Calculated properties

We ran r²SCAN + SOC on MgLi2SiS4 (Pmn2_1, No. 31) and found that its valence-band spin splitting is 0.00 meV and its conduction-band spin splitting Δc is 0.00 meV.
When PdCd3Ca3O8 (R-3m, No. 166) is calculated with r²SCAN + SOC, the valence-band spin splitting is 0.00 meV, the VB spin-splitting coefficient α is 0.00 eV Å, the conduction-band spin splitting Δc is 0.00 meV and the k-linear conduction-band spin-splitting coefficient is 0.00 eV Å.